Computed values

[ωB97M-V/SMD//B3LYP-D4] aqueous reaction in which the HO2⁻ anion oxidizes the silicon–germanium bond of the SiGe model cluster Si(OH)2F-GeH3, microsolvated by 3 additional H2O, c(etchant) = 1 mol/L, oxidation in multiple steps (remark: this method missed its lab check; the vibrations don't confirm a saddle): activation free energy from the separated reactants to the first transition state (Si–O bond formation) at 25 °C = 12.8 kJ/mol
[r2SCAN-D4/SMD//B3LYP-D4] aqueous cleavage of the Si-N bond of Si(OSiH3)3-NHSiH3 (a cluster model of silicon oxynitride) by HO2⁻ (keeping its O-O bond), 3 additional explicit H₂O, etchant at 1 mol L⁻¹, associative reaction path (remark: this method missed its lab check): activation free energy from the separated reactants to the first transition state (Si–O bond formation) at 25 °C = 25.9 kJ/mol, ΔG(INT1, adduct) at 25 °C relative to separated reactants = 2.0 kJ/mol, ΔG(IM2) relative to isolated reactants (adduct, T = 25 °C) = 23.0 kJ/mol, G_rel of the product complex (25 °C, reference: infinitely separated reactants) = -18.2 kJ/mol
[LC-ωPBE-D3(BJ)/SMD//B3LYP-D4] HF2⁻-induced cleavage of the Si-C bond of SiF3-CH2NH2 in water (cluster model of an as-deposited or plasma-treated low-k film), 3 additional explicit H₂O, etchant at 1 mol L⁻¹, associative reaction path (remark: this method missed its lab check; no saddle was found, so a constrained structure stands in for it): activation free energy from the separated reactants to the first transition state (Si–F bond formation) at 25 °C = 10.3 kJ/mol
[ωB97M-V/C-PCM//B3LYP-D4] aqueous oxidation of the Si-Si bond of SiH2(NH2)-SiH3 (a cluster model of silicon-rich nitride) by peracetic acid, microsolvated by 3 additional H2O, c(etchant) = 1 mol/L, oxidation in multiple steps (remark: this method missed its lab check; no saddle was found, so a constrained structure stands in for it): activation free energy from the separated reactants to the first transition state (Si–O bond formation) at 25 °C = 27.1 kJ/mol
[r2SCAN-D4/SMD//B3LYP-D4] Ta-O bond breaking by HF(aq) in Ta2O5 modeled as a TaO(OH)2-OTaO(OH)2 cluster, plus 2 explicit H2O, etchant conc. 1 M, route beginning with attachment of the incoming group to the metal (remark: this method missed its lab check; in ωB97M-V/SMD it lies below a neighboring minimum, so is no barrier from that side; includes the metal's uptake of water; the metal may hold too few waters; forms with a further bridge, which can be much lower, were left out): first transition-state free energy with respect to infinitely separated reactants (tantalum–fluorine bond formation and hydrogen transfer, 25 °C) = -47.1 kJ/mol
[LC-ωPBE-D3(BJ)/SMD//B3LYP-D4] Ge-O bond scission by aqueous OH⁻ in GeF3-OSi(OH)3 (a model cluster for Ge silicate), 3 additional explicit H₂O, etchant at 1 mol L⁻¹, associative reaction path (remark: this method missed its lab check; no saddle was found, so a constrained structure stands in for it): activation free energy from the separated reactants to the first transition state (Ge–O bond formation) at 25 °C = -13.0 kJ/mol
[PBE0-D3(BJ)/SMD//B3LYP-D4] water-mediated scission of the Si-Si σ bond in Si(OH)3-Si(OH)3 in the aqueous phase (silicon cluster model), in neat water with 3 additional explicit waters, associative route (remark: this method missed its lab check; in ωB97M-V/SMD it lies below a neighboring minimum, so is no barrier from that side): relative Gibbs free energy of TS1 (Si-O bond forming and 2 H transfers, 25 °C, separated reactants set to zero) = 75.4 kJ/mol
[ωB97M-V/SMD//B3LYP-D4] aqueous oxidation of the Si-H bond of SiH-H on an edge of a ten-atom cage cut from silicon and capped with H, as on a (100) face (a cluster model of silicon) by ClO⁻, microsolvated by 3 additional H2O, c(etchant) = 1 mol/L, oxidation in multiple steps (remark: this method missed its lab check; in ωB97M-V/SMD it lies below a neighboring minimum, so is no barrier from that side): activation free energy from the separated reactants to the first transition state (Si–O bond formation) at 25 °C = 45.8 kJ/mol
[r2SCAN-D4/SMD//B3LYP-D4] Ti(OH)3-NH2 + H2O2 reaction (aq, Ti–N cleavage, O–O retained, cluster model of oxidized Ti nitride surface), plus 3 explicit H2O, etchant conc. 1 M, route beginning with attachment of the incoming group to the metal (remark: this method missed its lab check; no saddle was found, so a constrained structure stands in for it; includes the metal's uptake of water; the metal may hold too few waters): activation free energy from the separated reactants to the first transition state (Ti–O bond formation) at 25 °C = -7.1 kJ/mol
[ωB97M-V/C-PCM//B3LYP-D4] reaction in which H3PO4 cleaves the Ge–N bond of GeF3-NHGe(OH)3, a model fragment of an oxidised germanium nitride surface, in an aqueous medium, 3 additional explicit H₂O, etchant at 1 mol L⁻¹, associative reaction path (remark: this method missed its lab check; no saddle was found, so a constrained structure stands in for it): first transition-state free energy with respect to infinitely separated reactants (germanium–oxygen bond formation and hydrogen transfer, 25 °C) = 34.9 kJ/mol
[r2SCAN-D4/SMD//B3LYP-D4] Ge-H cleavage, GeH(SiH3)2-H cluster for SiGe, OH⁻ with N(CH3)4⁺, aqueous, microsolvated by 3 additional H2O, c(preassociated etchant) = 1 mol/L, direct path without an adduct (remark: this method missed its lab check; no saddle was found, so a constrained structure stands in for it): ΔG(TS1) vs. separated reactants (Ge-O forms, Ge-H breaks, 25 °C) = 133.1 kJ/mol
[PBE0-D3(BJ)/SMD//B3LYP-D4] aqueous reaction in which the HO2⁻ anion oxidizes the silicon–germanium bond of the SiGe model cluster Si(OH)3-Ge(GeH3)3, microsolvated by 3 additional H2O, c(etchant) = 1 mol/L, oxidation in multiple steps (remark: this method missed its lab check): activation free energy from the separated reactants to the first transition state (Si–O bond formation) at 25 °C = 17.6 kJ/mol, ΔG(separated reactants → intermediate adduct) at 25 °C = 0.4 kJ/mol, TS2 free energy at 25 °C referenced to infinitely separated reactants (Ge-O bond making, Si-Ge and O-O bond breaking, H transfer) = 1.2 kJ/mol, G_rel of the product complex (25 °C, reference: infinitely separated reactants) = -436.8 kJ/mol